Simulation summary

Q: What does B2GP-PLYP-D3(BJ)//ωB97X-D3(BJ) give for the gas-phase dissociative ionization e⁻ + RuMe(CO)2 → Ru(CO)2 + CH3⁺ + 2 e⁻ (remark: not checked against measurements)?
A: The E_th (thermochemical, 0 K) is 11.75 eV.